Calculated properties

| Formula | Space group | System | Theory | Remark | Isotropic ⁷⁵As hyperfine coupling a [MHz] | Axial ⁷⁵As hyperfine coupling b (A∥ = a + 2b) [MHz] |
|---|---|---|---|---|---|---|
| zinc-blende GaAs | F-43m | Ga on As's site next to N on As's site, charge +1, spin 1/2, about C1 symmetry, nucleus: As with 4 Ga at 2.44 to 2.46 Å, 4.06 Å from the atom with the most spin | DD-PBE0 on HSE06 geometries | the isotropic part lacks core polarization | 20.2 | 12.8 |